Simulation summary

According to DFT (LDA), SrPdZnGa in Cm, #8 has a near-Fermi-level density of states (DOS, window half-width ≈ 0.4 eV) of 0.472 states/eV per atom.
At the r2SCAN+D3(BJ) level, ZrMoS<sub>4</sub> in Pmmn, #59 shows an E<sub>form</sub> of -1.24 eV per atom.
According to DFT-PBEsol, ScZnRhO4 in Imma has a shear sound speed (polycrystalline) of 3.072 km s⁻¹ and a Debye temperature (elastic) of 460.5 K.
According to MACE-MPA-0 (machine-learned potential), HfPtPd<sub>2</sub> in I4/mmm, #139 has a modulus of rigidity (Hill average) of 64.44 GPa, a Young's modulus E in the Hill approximation of 172.9 GPa, a single-crystal elastic constant C11 of 226.0 GPa, a single-crystal elastic constant C12 of 176.5 GPa, a single-crystal elastic constant C13 of 143.2 GPa and a single-crystal elastic constant C33 of 256.9 GPa.